DFT results

mBEEF gives the (001) surface of rock-salt YS (Fm-3m) (16.4 Å film) a density of states N(E) averaged over approximately E_F ± 0.2 eV of 0.396 states/eV per atom. HISS predicts that the (010) surface plane of orthorhombic LuB₂C (Pbam) (13.5 Å thick layer) (remark: doubtful: it includes the strain energy of another functional's geometry) has a γ_surf of 3.26 J/m². optPBE-vdW predicts that a freestanding sheet of monoclinic SnTeS₄ (P2/m) (1-layer-thick film) has an E_vac − E_VBM of 6.09 eV. vdW-DF3-opt1 predicts that rhombohedral NbK₃SeTe₃ (R3m) has a computed widest band gap in the vicinity of the Fermi level of 1.034 eV and a computed energy separation between the highest filled and lowest empty states of 1.034 eV. HSE06 hybrid DFT predicts that triclinic ordered Cu₂GeSe₀.₅S₂.₅ (P1) has a volume per atom of 19.1 Å³/atom. DFT (PBEsol) gives rhombohedral V₃HfC₄ (R3̄m) a bulk modulus of 301 GPa. MS1 gives tetragonal ordered Sr₂PtCd₃Al₃.₅Ga₀.₅ (I4̄2m) (remark: doubtful: it includes the strain energy of another functional's geometry) a formation energy from the elements of -0.39 eV/atom. r2SCAN meta-GGA gives the (100) surface plane of tetragonal Ga₂ZnAuBa (I4̄m2) (6.9 Å thick layer) a γ_surf of 0.78 J/m². DFT (PBEsol) gives a (010) film of CaMgO2 (about 9 Å thick, with Zn for the outermost Mg) an E_vac − E_VBM of 4.26 eV. SCAN+rVV10 gives NiO (I4/mmm) a maximum spin magnetic moment on a single atom of 1.705 Bohr magnetons. When NiO (Fm-3m) is measured, the ordered moment is 1.8 μB (for Ni, neutron diffraction). HISS predicts that the (112̄0) surface plane of hexagonal TlYSSe (P6₃mc) (8.0 Å thick layer) has a computed minimum direct energy gap of 2.924 eV. HSE06 hybrid DFT gives rhombohedral PbMo₃Nb₃Si (R3) a computed bandgap energy of 0.00 eV. mTASK predicts that the (010) surface plane of monoclinic KCN (Cc) (10.9 Å thick layer) has an E_vac − E_VBM of 6.29 eV. HSE06 hybrid DFT predicts that triclinic ordered K₁.₅Rb₀.₅Al₂As₂O (P1) has a volumetric mass density of 3.287 g/cc, a ⟨d_NN⟩ of 2.358 angstrom, a lattice parameter a of 6.138 angstrom, a unit-cell edge length b of 7.492 angstrom, a lattice constant c of 8.010 angstrom and an average distance d_avg from Rb to the 12 nearest atoms of 3.486 angstrom. r2SCAN+D3(BJ) gives a freestanding sheet of monoclinic PtHfSe₃Te (Cm) (2 ML) a density of states N(E) averaged over approximately E_F ± 0.2 eV of 0.121 states/eV per atom. r2SCAN meta-GGA gives the (0001) surface plane of hexagonal Bi₃Au₃Ba (P6₃/m) (7.2 Å thick layer) a conduction band minimum below the vacuum level of 3.64 eV. HSE06 hybrid DFT predicts that TaVGe (Pnma) has a formation energy from the elements of -0.57 eV/atom. vdW-DF-cx predicts that a Ca dopant on a vanadium site in paramontroseite VO₂ (Pnma) (on 1 of 8 sublattice sites) (remark: doubtful: it includes the strain energy of another functional's geometry) has a substitutional energy of -0.42 eV. HSE06 hybrid DFT predicts that a S dopant on an O site (next to 2 Ge and 1 Si) in orthorhombic ordered Ge₀.₅Si₀.₅O₂ (Cmmm) (on 1 of 32 sublattice sites) has a computed widest band gap in the vicinity of the Fermi level of 4.240 eV and a computed energy separation between the highest filled and lowest empty states of 4.240 eV. r2SCAN meta-GGA gives a Sn dopant on a Zn site (site 3 of 4) in rhombohedral Zn₈RhMg₃ (R3m) (dopant: Sn, 3.12%) a density of states N(E) averaged over approximately E_F ± 0.4 eV of 0.237 states/eV per atom. Stillinger-Weber (force field) predicts that Cd3HgSe3S (Amm2) has a bulk modulus of 56 GPa. r2SCAN+SOC predicts that a Ta dopant on a Ti site in monoclinic TiSi₂ (C2/c) (on 1 of 10 sublattice sites) (remark: doubtful: it includes the strain energy of another functional's geometry) has a substitutional energy of 0.75 eV. r2SCAN meta-GGA gives tetragonal Ag₂PdY₃ (P4/mmm) a density of states N(E) averaged over approximately E_F ± 0.4 eV of 0.663 states/eV per atom. OFR2 predicts that a Se dopant on an As site in cubic Cu₃AsS₄ (P4̄3m) (on 1 of 4 sublattice sites) has a density of states N(E) averaged over approximately E_F ± 0.4 eV of 0.432 states/eV per atom.